Calculated properties

amorphous Ga2O3, Ga atom (bonded to 5 O at 1.83 to 2.19 Å), melt-quench model no. 3, without defects by r²SCAN with semicore states (remark: such values missed their lab check; a learned potential made the glass) => ⁷¹Ga quadrupolar coupling constant C_Q 18.0 MHz
amorphous 2:1:2 indium-gallium-zinc oxide, Ga atom (bonded to 4 O; 2.69 Å from the defect) at an O vacancy (charge +2; the missing O was bonded to 1 In, 1 Ga and 1 Zn; nearest metals Zn at 2.3 Å, Ga at 2.7 Å, In at 3.0 Å, In at 3.1 Å and Ga at 3.4 Å) by DFT-r2SCAN (remark: such values missed their lab check; a learned potential made the glass; the sign means little, as η is near 1) => ⁷¹Ga quadrupolar coupling constant C_Q -27.8 MHz, asymmetry parameter of the nuclear quadrupole interaction 0.91
amorphous oxide of In and Ga in the atomic ratio 3:1, Ga atom (bonded to 4 O; 3.69 Å from the defect) at interstitial H (charge -1; as a hydroxyl; nearest metals Ga at 2.4 Å, Ga at 2.5 Å, In at 2.7 Å, Ga at 2.8 Å and In at 3.0 Å) by LAK on r²SCAN geometries (remark: such values missed their lab check; a learned potential made the glass; it may ionize in a larger cell; metals trap two of the electrons, and in HSE06 such forms are almost never as stable as charge +1; includes a lasting rearrangement of the glass; the sign means little, as η is near 1) => ⁷¹Ga quadrupolar coupling constant C_Q -18.8 MHz
amorphous 1:3:2 indium-gallium-zinc oxide, Ga atom (bonded to 5 O at 1.84 to 2.08 Å) (the higher in coupling of 2 such), melt-quench model no. 3, without defects by HSE06 on r²SCAN geometries (remark: such values missed their lab check; a learned potential made the glass) => ⁷¹Ga quadrupolar coupling constant C_Q -10.2 MHz
low-density amorphous InGaZnO4 (4.75 g/cm³), Ga atom (bonded to 4 O; 3.26 Å from the defect) at interstitial H (charge -1; as a hydroxyl; nearest metals In at 2.5 Å, Zn at 2.5 Å, In at 2.8 Å, Ga at 2.9 Å and In at 3.0 Å) by LAK on r²SCAN geometries (remark: such values missed their lab check; a learned potential made the glass; metals trap two of the electrons, and in HSE06 such forms are almost never as stable as charge +1) => ⁷¹Ga quadrupolar coupling constant C_Q 11.3 MHz
amorphous 4:2:3 indium-gallium-zinc oxide, Ga atom (bonded to 4 O; 3.78 Å from the defect) at an O vacancy (charge +2; the missing O was bonded to 2 In and 1 Ga; nearest metals In at 2.3 Å, In at 2.3 Å, Ga at 2.4 Å, Zn at 2.6 Å and Zn at 3.4 Å) by HSE06 on r²SCAN geometries (remark: such values missed their lab check; a learned potential made the glass) => ⁷¹Ga quadrupolar coupling constant C_Q 16.3 MHz
amorphous oxide of Ga and Zn in the atomic ratio 2:1, Ga atom (bonded to 4 O; 3.72 Å from the defect) at an O vacancy (charge 0; the missing O was bonded to 1 Ga and 2 Zn; nearest metals Zn at 1.3 Å, Ga at 1.8 Å, Zn at 2.8 Å, Ga at 3.0 Å and Zn at 3.1 Å) by HSE06 on r²SCAN geometries (remark: such values missed their lab check; a learned potential made the glass; includes a lasting rearrangement of the glass) => ⁷¹Ga quadrupolar coupling constant C_Q 22.0 MHz
amorphous oxide of In and Ga in the atomic ratio 1:5, Ga atom (bonded to 4 O; to 5 O without the defect; 3.12 Å from the defect) at interstitial H (charge -1; as a hydroxyl; nearest metals Ga at 2.5 Å, In at 2.6 Å, Ga at 2.7 Å, Ga at 3.0 Å and Ga at 3.1 Å) by LAK on r²SCAN geometries (remark: such values missed their lab check; a learned potential made the glass; metals trap two of the electrons, and in HSE06 such forms are almost never as stable as charge +1; the sign means little, as η is near 1) => ⁷¹Ga quadrupolar coupling constant C_Q -25.4 MHz
amorphous 1:2:1 indium-gallium-zinc oxide, Ga atom (bonded to 5 O; 2.60 Å from the defect) at interstitial H (charge -1; as a hydroxyl; nearest metals In at 2.6 Å, Ga at 2.6 Å, In at 2.6 Å, Ga at 2.9 Å and Ga at 3.3 Å) by HSE06 on r²SCAN geometries (remark: such values missed their lab check; a learned potential made the glass; metals trap two of the electrons, and in HSE06 such forms are almost never as stable as charge +1; includes a lasting rearrangement of the glass) => ⁷¹Ga quadrupolar coupling constant C_Q -12.4 MHz
amorphous 2:1:1 indium-gallium-zinc oxide, Ga atom (bonded to 5 O; to 4 O without the defect; 2.41 Å from the defect) at an O vacancy holding two H (charge +2; as one H on metal and a hydroxyl; the missing O was bonded to 1 In, 1 Ga and 2 Zn; nearest metals In at 1.8 Å, Zn at 2.0 Å, Zn at 2.2 Å, Ga at 2.4 Å and Zn at 3.6 Å) by DFT-r2SCAN (remark: such values missed their lab check; a learned potential made the glass) => ⁷¹Ga quadrupolar coupling constant C_Q 17.6 MHz, asymmetry parameter of the nuclear quadrupole interaction 0.62
amorphous In-Ga-Zn oxide (In:Ga:Zn = 3:1:1), Ga atom (bonded to 4 O at 1.82 to 1.85 Å), defect-free, quenched sample 4 by HSE06 on r²SCAN geometries (remark: such values missed their lab check; a learned potential made the glass) => ⁷¹Ga quadrupolar coupling constant C_Q 11.3 MHz
amorphous oxide of In and Ga in the atomic ratio 1:2, Ga atom (with a share of the trapped electrons; neighbours O at 1.89, 1.90 and 1.95 Å; nearest metal In at 2.62 Å; 3.42 Å from the defect) at interstitial H (charge -1; as a hydroxyl; nearest metals Ga at 2.3 Å, Ga at 2.6 Å, Ga at 2.7 Å, In at 2.8 Å and Ga at 3.1 Å) by LAK on r²SCAN geometries (remark: such values missed their lab check; a learned potential made the glass; metals trap two of the electrons, and in HSE06 such forms are almost never as stable as charge +1; includes a lasting rearrangement of the glass) => ⁷¹Ga quadrupolar coupling constant C_Q -29.5 MHz, asymmetry parameter of the nuclear quadrupole interaction 0.38
amorphous 2:2:1 indium-gallium-zinc oxide, Ga atom (bonded to 4 O at 1.82 to 1.84 Å), melt-quench model no. 4, without defects by HSE06 on r²SCAN geometries (remark: such values missed their lab check; a learned potential made the glass) => ⁷¹Ga quadrupolar coupling constant C_Q -16.1 MHz
amorphous Ga-Zn oxide (Ga:Zn = 5:1), Ga atom (bonded to 5 O at 1.85 to 2.09 Å), defect-free, quenched sample 2 by r²SCAN with semicore states (remark: such values missed their lab check; a learned potential made the glass) => ⁷¹Ga quadrupolar coupling constant C_Q -25.5 MHz
amorphous 1:3:6 indium-gallium-zinc oxide, Ga atom (with a share of the trapped electrons; neighbours O at 1.87, 1.92 and 1.92 Å; nearest metal Zn at 2.56 Å; 1.68 Å from the defect) at an O vacancy (charge 0; the missing O was bonded to 1 In, 1 Ga and 2 Zn; nearest metals Ga at 1.7 Å, Zn at 1.7 Å, Zn at 1.9 Å, In at 2.8 Å and Ga at 3.5 Å) by DFT-r2SCAN (remark: such values missed their lab check; a learned potential made the glass; the sign means little, as η is near 1) => ⁷¹Ga quadrupolar coupling constant C_Q 18.5 MHz, asymmetry parameter of the nuclear quadrupole interaction 0.95
amorphous 2:3:1 indium-gallium-zinc oxide, Ga atom (bonded to 4 O at 1.80 to 1.88 Å), melt-quench model no. 2, without defects by DFT-r2SCAN (remark: such values missed their lab check; a learned potential made the glass) => ⁷¹Ga quadrupolar coupling constant C_Q -15.5 MHz, asymmetry parameter of the nuclear quadrupole interaction 0.63
amorphous Ga-Zn oxide (Ga:Zn = 1:1), Ga atom (bonded to 4 O; 2.25 Å from the defect) at interstitial H (charge -1; as H on metal; nearest metals Zn at 1.6 Å, Zn at 1.9 Å, Ga at 2.2 Å, Ga at 3.0 Å and Ga at 3.1 Å) by LAK on r²SCAN geometries (remark: such values missed their lab check; a learned potential made the glass; usually not the lowest form at this charge; the sign means little, as η is near 1) => ⁷¹Ga quadrupolar coupling constant C_Q -10.2 MHz
amorphous 3:1:2 indium-gallium-zinc oxide, Ga atom (bonded to 4 O; 3.10 Å from the defect) at interstitial H (charge -1; as H on metal; nearest metals In at 1.8 Å, In at 2.1 Å, Zn at 2.6 Å, Ga at 3.1 Å and In at 3.2 Å) by HSE06 on r²SCAN geometries (remark: such values missed their lab check; a learned potential made the glass; usually not the lowest form at this charge) => ⁷¹Ga quadrupolar coupling constant C_Q 12.1 MHz
amorphous 1:1:2 indium-gallium-zinc oxide, Ga atom (bonded to 4 O; to 5 O without the defect; 2.46 Å from the defect) at an O vacancy holding one H (charge +1; as H on metal; the missing O was bonded to 1 In, 1 Ga and 2 Zn; nearest metals Zn at 2.0 Å, Zn at 2.0 Å, In at 2.2 Å, Ga at 2.5 Å and Zn at 3.4 Å) by HSE06 on r²SCAN geometries (remark: such values missed their lab check; a learned potential made the glass) => ⁷¹Ga quadrupolar coupling constant C_Q -18.0 MHz
amorphous oxide of In and Ga in the atomic ratio 1:1, Ga atom (bonded to 5 O; to 4 O without the defect; 2.54 Å from the defect) at interstitial H (charge -1; as a hydroxyl; nearest metals Ga at 2.5 Å, In at 2.7 Å, Ga at 2.8 Å, In at 3.1 Å and Ga at 3.3 Å) by LAK on r²SCAN geometries (remark: such values missed their lab check; a learned potential made the glass; it may ionize in a larger cell; metals trap two of the electrons, and in HSE06 such forms are almost never as stable as charge +1; includes a lasting rearrangement of the glass) => ⁷¹Ga quadrupolar coupling constant C_Q -16.6 MHz
amorphous 1:1:4 indium-gallium-zinc oxide, Ga atom (bonded to 5 O at 1.87 to 2.04 Å), melt-quench model no. 3, without defects by HSE06 on r²SCAN geometries (remark: such values missed their lab check; a learned potential made the glass) => ⁷¹Ga quadrupolar coupling constant C_Q -13.4 MHz
amorphous oxide of Ga and Zn in the atomic ratio 1:2, Ga atom (bonded to 4 O; 3.80 Å from the defect) (the lower in coupling of 2 such) at an O vacancy holding one H (charge -1; as H on metal; the missing O was bonded to 4 Zn; nearest metals Zn at 1.6 Å, Zn at 1.8 Å, Zn at 1.9 Å, Zn at 2.1 Å and Zn at 2.9 Å) by HSE06 on r²SCAN geometries (remark: such values missed their lab check; a learned potential made the glass; it may ionize in a larger cell; metals trap two of the electrons, and in HSE06 such forms are almost never as stable as charge +1) => ⁷¹Ga quadrupolar coupling constant C_Q -11.8 MHz